DD-PBE0 on HSE06 geometries gives Al on Si's site next to Al on Si's site in diamond cubic Si [Fd-3m] (charge -1, spin 1/2, about D3d symmetry, nucleus: Si with 3 Si at 2.34 to 2.35 Å and 1 Al at 2.40 Å, 2.4 Å from the atom with the most spin, mean of 6 alike) a net unpaired spin inside the atomic Voronoi polyhedron of 0.027 electrons.